DFT results

Na on Mg's site next to Na on Mg's site in MgO (space group Fm-3m) (charge -1, spin 1/2, about C2v symmetry, nucleus: Mg with 6 O at 2.07 to 2.19 Å, 4.49 Å from the atom with the most spin, mean of 2 alike) was studied in hybrid DFT (HSE06) (remark: HSE06, which gave the structure, may spread the hole too far), where its ²⁵Mg quadrupolar coupling constant CQ equals 3.62 MHz, its EFG asymmetry parameter η equals 0.01 and its N↑ − N↓ in the atom's Voronoi cell equals 0.001 electrons.